atomic H adsorbed on Ge(100)-(2×1), with one OH and one H on each dimer, and every OH on the same side of the row (coverage 0.78 per nm²) was studied in r2SCAN+rVV10 (remark: at best metastable, as a reacted form is lower in r2SCAN+rVV10; a bond of the surface opens), where its shortest H-Ge bond length between adsorbate and surface equals 1.53 angstrom.